Computed values

1. Sr2Pb(AsO4)2 (10-11) surface in No. 166: r²SCAN ionization energy 5.2 eV
2. Fe-Co-Al compound Fe2Co3Al in No. 164, double counting: fixed, kelvin: 600: r2SCAN+DMFT at 600 K with a fixed double counting magnetic-ion character at the poorer band edge in DMFT, set to 0 if gapless or if a wide band determines the gap 0.00 %
3. NaY(PO4)F in No. 12: r²SCAN atomic volume 12 A^3/atom
4. Pt3BiSbSe2 in No. 12: r²SCAN elastic shear modulus 17 GPa, E 47 GPa